Calculated properties

r2SCAN+rVV10 run on orthorhombic In₃Se (space group Imma) finished: plasma frequency = 4.78 eV, rms Fermi velocity = 7.82 ×10⁵ m/s, resistivity times mean free path = 18.2 ×10⁻¹⁶ Ω m², lowest plasma frequency = 4.57 eV, highest plasma frequency = 5.13 eV, resistivity times mean free path along best axis = 15.1 ×10⁻¹⁶ Ω m²
r2SCAN run on orthorhombic Mg₆InGa₂ (space group Immm) finished: plasma frequency = 4.88 eV, rms Fermi velocity = 7.36 ×10⁵ m/s, resistivity times mean free path = 16.2 ×10⁻¹⁶ Ω m², lowest plasma frequency = 4.64 eV, highest plasma frequency = 5.26 eV, resistivity times mean free path along best axis = 13.9 ×10⁻¹⁶ Ω m²